First-principles data

- ordered Hf₀.₅Ti₀.₅SSe (Pm, monoclinic): DFT-LDA calculated band gap 0.00 eV
- Lu₆PS₄ (Cmcm, orthorhombic): r2SCAN meta-GGA calculated band gap 0.00 eV
- PtAg₃ (Pm-3m, cubic): HSE06 hybrid DFT calculated band gap 0.00 eV
- CrRh₂ (P6₃/mmc, hexagonal), (0001) facet, 6.4 Å thick layer: HSE06 hybrid DFT calculated band gap 0.00 eV
- La5TlSe4 (I4/m): BLYP calculated band gap 0.00 eV
- La₅YAg₄ (P4/mmm, tetragonal), (110) facet, 10.6 Å thick layer: DFT (PBEsol) calculated band gap 0.00 eV
- Ca₆Si₂NF (Fm-3m, cubic): HSE06 hybrid DFT calculated band gap 0.70 eV
- TaNb₂CrN₂ (P4/nmm, tetragonal), (100) facet, 4.6 Å thick layer: HSE06 hybrid DFT calculated band gap 0.00 eV